TaNbAs2 (Imm2), -0.5% biaxial strain in the (001) plane by r2SCAN => longest center-to-vertex distance in the Nb coordination polyhedron 2.617 angstrom, (001) out-of-plane strain 0.504 %
Nb2WMoSe8 (Imm2, #44), biaxial ε∥ = +3%, (010) plane by LDA (remark: doubtful) => D(E) averaged from about 0.4 eV below to about 0.4 eV above EF 0.403 states/eV per atom
Mg4CuGaO6 (P2/m), at 4 GPa by HSE06 => calculated minimum vertical band gap 2.301 eV
rutile-type IrO2, biaxial ε∥ = -3%, (001) plane by PBE => length of lattice vector a 4.404 angstrom, c lattice constant 3.249 angstrom, D_calc 11.82 g/cm³, mean nearest-neighbour distance 1.942 angstrom, shortest Ir–X distance (X in the first shell) 1.942 angstrom, longest center-to-vertex distance in the Ir coordination polyhedron 2.003 angstrom [experimental value: unstrained IrO2 (rutile, P42/mnm): a = 4.49, c = 3.14 Å; unstrained IrO2 (tetragonal, P42/mnm): density 11.7 g/cm³ (298 K)]